Task: estimate the r2SCAN result for Sn₄Zn₃MgAs₈ (P1).
Answer: lowest optical phonon at the zone centre (negative if imaginary) 48.13 cm⁻¹

Q: What does HSE06 give for Ga₂CdZr (P4/mmm)?
A: The lowest optical phonon at the zone centre (negative if imaginary) is 114.6 cm⁻¹.